First-principles data

Q: What does AM05 give for CaMg [R-3m]?
A: The volume is 31.9 Å³ per atom.